First-principles data

Formula & Space group & Method & Remark & Energy of formation [eV/atom] & experiment \\
\hline
Ta4TiNbFe2 & P4/mmm & rMS-RPBEl & doubtful: it includes the strain energy of another functional's geometry & -0.05 & - \\
Sr3Fe2O4I2 & I4/mmm, No. 139 & r2SCAN+rVV10 & - & -2.24 & - \\
KHSeO3 & P-1 & MACE-MPA-0 (machine-learned potential) & - & -1.36 & KHSeO3 (phase not stated): formation enthalpy = -773.49 kJ/mol (polycrystal, 298.15 K, solution calorimetry) \\
NiCoAl2 & P4/mmm, No. 123 & SevenNet-l3i5 (machine-learned potential) & - & -0.67 & - \\
Ga3AlBSb5 & R3m, No. 160 & PET-OMat-S (machine-learned potential) & - & 0.07 & - \\
Fe3PtPdNi7 & Pmmm & AM05 & doubtful: it includes the strain energy of another functional's geometry & -0.07 & - \\
Sc2CoCGe & C2/m, No. 12 & SevenNet-l3i5 (machine-learned potential) & doubtful: it relaxed to a cell whose proportions differ from the given one's by over 8% & -0.56 & - \\
Ga3N2Sb & R3, No. 146 & r2SCAN meta-GGA & - & -0.08 & - \\